Cl + Ca system (two neutral atoms in free space), lowest-energy electronic solution found; scalar-relativistic r2SCAN; energy spacing of the two most stable electronic configurations identified at an interatomic distance of 0.5 Å: 0.29 eV; energy spacing of the two most stable electronic configurations identified at an interatomic distance of 0.7 Å: 0.09 eV; energy spacing of the two most stable electronic configurations identified at an interatomic distance of 0.8 Å: 0.36 eV; energy spacing of the two most stable electronic configurations identified at an interatomic distance of 0.9 Å: 0.36 eV; energy spacing of the two most stable electronic configurations identified at an interatomic distance of 1 Å: 0.02 eV; energy spacing of the two most stable electronic configurations identified at an interatomic distance of 1.1 Å: 0.17 eV
Ti2InC MAX phase, no grain boundaries, completely diffuse surface scattering, orientation average; PBEsol + a Boltzmann size-effect model (remark: not checked against measurements; its bulk resistivity comes from a calculation that missed its lab check); ρ_film (5 nm, 295 K): 53.6 μΩ·cm; ρ_film (10 nm, 295 K): 37.1 μΩ·cm; ρ_film (20 nm, 295 K): 28.0 μΩ·cm; ρ_film (50 nm, 295 K): 22.3 μΩ·cm
2H-tungsten diselenide, interstitial Al (Al_i); DD-RSH-CAM (remark: a lower state may be missing; this method missed its lab check on levels); zero-phonon energy for electron capture at a centre of charge +2: 1.20 eV; relaxation energy for electron capture in charge state +2: 0.04 eV; PL band maximum ħω_max for radiative capture of a CBM electron in charge state +2: 1.16 eV; emission linewidth at 300 K for electron capture by the +2 charge state: 0.11 eV
Al [Fm-3m], W on Al's site; PBEsol + defect scattering theory; dilute-limit defect resistivity per at.%: 7.42 μΩ cm per at.%
bare RuAl(110), Si atom (bonded to 2 N and 2 C) of intact adsorbed SiMe2(NMe2)2, coverage 1.00 per nm²; RPBE ΔSCF on r2SCAN+rVV10 geometries (remark: its lab check passed, but had no case like this; the hole is probably overscreened in this small cell); Si 2p3/2 core-electron binding energy (CEBE) from E_F on a scale anchored to one measured line: 101.83 eV
amorphous form of InGaZnO4, O atom (of a hydroxyl; neighbours Zn at 1.91 Å (which has 4 O), Ga at 2.13 Å (5 O), In at 2.31 Å (6 O); H at 0.979 Å; 0.98 Å from the defect) at interstitial H (charge +1; as a hydroxyl; nearest metals Zn at 2.2 Å, In at 2.5 Å, In at 2.6 Å, Ga at 2.6 Å and In at 2.7 Å), smeared by 1 eV, energy axis anchored to the peak position measured for ZnO; LAK with a full core hole on r2SCAN geometries (remark: such values missed their lab check; a learned potential made the glass); O K-edge absorption onset at a cross section of 0.25 Mb: 533.87 eV; O K-edge XAS centroid (528–548 eV): 539.31 eV; position of the only O K-edge absorption peak: 536.4 eV
gas-phase reaction [Zn(NHMe)2]2 → 2 Zn(NHMe)2; r2SCAN-D4//PBE0-D3(BJ) (remark: not checked against measurements); enthalpy of dissociation at 298 K: 147.3 kJ mol⁻¹
H atom transfer from adsorbed NH3 to the Si-terminated CoSi2(111) surface, leaving NH2*; optB88-vdW//rev-vdW-DF2 (remark: not checked against measurements); Δ_rE for separately adsorbed species: -0.32 eV
reaction MoO2Cl2* + SiCl3* → MoO2Cl* + SiCl4* on Mo/Si-terminated tetragonal MoSi2(110); RPBE//rev-vdW-DF2; activation energy relative to the separately adsorbed reactants: 0.67 eV
cyclo-C(CHCH3)CHCHCHCHCH_ads at the Mo(321) surface; RPBE//rev-vdW-DF2 (remark: the same calculation in rev-vdW-DF2 missed its lab check); formation energy relative to CH4(g) and H2(g): 7.53 eV
gaseous InCl3(NMe3); PBE0-D3(BJ); r(In-Cl) between the central atom and the ligand: 2.336 angstrom; r(In-N) between the central atom and the ligand: 2.278 angstrom; intrinsic atomic orbital charge on the central In: 0.95 e; central-atom In charge from Bader charge analysis: 1.66 e
gaseous RhF(CO)3⁺, doublet, cation of: tricarbonylfluororhodium; ωB97X-D3(BJ); net Hirshfeld charge on the Rh atom: 0.63 e; net Hirshfeld charge on the F atom: -0.30 e; lowest carbonyl ligand Hirshfeld charge q(CO): 0.18 e; maximum Hirshfeld partial charge among the CO ligands: 0.24 e; Hirshfeld N_α − N_β for the Rh atom: 0.96; Hirshfeld N_α − N_β for the F atom: 0.01
2,2,6,6-tetramethyl-3,5-heptanedione (enol) adsorbed on Ru(0001), with a quarter layer of O in hcp hollows (2×2), molecular adsorption, coverage 0.57 nm⁻²; r2SCAN+rVV10; deformation energy of the surface: 0.08 eV; E_def(adsorbate): 0.14 eV; E_int between the deformed adsorbate and surface: -1.60 eV; non-local dispersion part of the adsorption energy: -0.94 eV
polar orthorhombic (Pca21) ZrO2 with La on 6.25% of the cation sites and compensating vacancies on 1.56% of the O sites, (111) film at -1% biaxial strain, one quasi-random Zr30La2O63 cell; r2SCAN+rVV10; cell volume normalized per cation site: 34.22 Å³; mean polar displacement of the anions from their fluorite sites: 0.281 angstrom; mean biaxial stress (tension positive): -3.4 GPa
non-crystalline SiO2 with 4.1 surface OH per nm², reaction O-H* + SiMe3Cl → O-SiMe3* + HCl (first ligand exchange), surface cell area 1.45 nm²; ωB97M-V//r2SCAN+rVV10 (remark: r2SCAN+rVV10 missed its lab check on barriers; one patch of a glass that a learned potential made; the reference surface relaxed to a lower form); barrier height referenced to the adsorbed state: 1.30 eV; transition-state energy relative to the separated reactants: 0.46 eV; E_b,rev referenced to the adsorbed products: 1.02 eV; overall energy barrier including desorption (largest rise from any state to a later one): 1.30 eV
polar orthorhombic ZrO2 (S.G. 29, Pca21), 1.56% O site vacancies, uncompensated, single-domain (111)-oriented film, +2% biaxial strain, Zr32O63 supercell, axis 1 along the long axis, axis 3 along the polarization referenced to fluorite; r2SCAN+rVV10; electronic (clamped-ion) part of the piezoelectric coefficient e33: 0.65 C/m²; ion-relaxation contribution to e33: -2.45 C/m²; clamped-ion elastic modulus C33: 401 GPa
one Cu atom on suspended single-layer 1H-MoS2 with a vacancy cluster of one Mo plus three nearest-neighbour S atoms, cut from the top face; r2SCAN+rVV10 (remark: this method missed its lab check); depth of the deepest binding site below the free-atom energy (positive if bound): 4.25 eV; formation energy at the most stable site, referenced to bulk Cu: -0.12 eV; energy change from an adatom on the pristine sheet to the most stable site: -2.47 eV
tetragonal (P42/nmc) ZrO2, clamped to the polar phase's (011) plane at +3% biaxial strain, in its own lowest orientation; r2SCAN+rVV10 (remark: not checked against measurements; the tetragonal cell is distorted, and is tetragonal only on average); ε_∞ (mean): 4.99
Ti(HI)N* formation from Ti(NH)I* on N/Ti-terminated TiN(100); r2SCAN+rVV10//rev-vdW-DF2 (remark: the same calculation in rev-vdW-DF2 missed its lab check); activation barrier relative to the adsorbed reactant: 3.38 eV
diffusion of the Cu self-interstitial along the coincidence interface of Al-terminated θ-CuAl2(001) with TiN(001), 1:4 surface unit cells, twist angle 0°, in-plane strain in TiN of 0.3% and 0.3%; RPBE (remark: the same calculation in r2SCAN missed its lab check; an idealized interface); migration energy along [010]: 1.47 eV; migration energy along [-100]: 1.47 eV; migration barrier along the easiest direction, referenced to bulk: 0.87 eV; migration barrier in the easiest direction minus the bulk's, plus the segregation energy: -0.45 eV
hydroxylated hexagonal La2O3(0001), with 10.0 OH per nm², N atom (in C9H17N2Zr; bonded to 2 C and Zr; accepting an H bond from O; one of 2 alike) of the adsorbed product of the step O-H* + ZrCp(NMe2)3 → O-Zr(C5H5)(NMe2)2* + HNMe2, coverage 0.83 per nm²; r2SCAN on r2SCAN+rVV10 geometries (remark: one of several forms of this termination; the surface is metastable, as it has a lower form; the product may have lower forms; a little less sure, as it converged slowly); Bader charge of N with the core hole (hole charge included): -1.20 e; extra electrons in the adsorbate's Bader volumes with the core hole relative to the ground state (overestimate of charge transfer): 0.17
amorphous In-Ga-Zn oxide (In:Ga:Zn = 2:1:1), O atom (bonded to 3 Ga; 3.34 Å from the defect) at an O vacancy (charge 0; the missing O was bonded to 2 Ga and 1 Zn; nearest metals Ga at 1.4 Å, Ga at 1.5 Å, Zn at 2.1 Å, Ga at 2.8 Å and Ga at 3.7 Å); HSE06 on r2SCAN geometries (remark: such values missed their lab check; a learned potential made the glass); C_Q(¹⁷O): 6.11 MHz
Si0.5Ge0.5(100)-(2×1) slab with one H adsorbed on each atom of the surface dimers, reaction SiH4 → SiH3* + H* (opening one of the surface's Si-Ge bonds), 1.22 nm² surface unit cell; optB88-vdW//r2SCAN+rVV10 (remark: r2SCAN+rVV10 missed its lab check on barriers; one random arrangement of the alloy); surface reaction barrier starting from the adsorbed state: 1.93 eV; transition-state energy relative to the separated reactants: 1.66 eV
β-Ga2O3(100) slab in vacuum (6 cation layers, bulk space group C2/m), indexed on a 12.2 × 3.0 × 5.8 Å cell, 2×1 cell, with 2 × (O replaced by NH) on each face per 35 Å² cell; one-shot HSE06 on r2SCAN+rVV10 orbitals and geometries (remark: this method missed its lab check; sensitive to the arrangement of H; the k-mesh can miss a band edge); mean bulk-based ionization potential (IP) of the top and bottom surfaces: 6.67 eV